Calculated properties

With r²SCAN+rVV10, we obtain for CsRbMoSe4 (P2_1/m) a CBM effective mass of 2.40 m_0.
Calculations on NaCO2Br (C2/m) with r2SCAN yield a CBM effective mass of 0.52 m_0.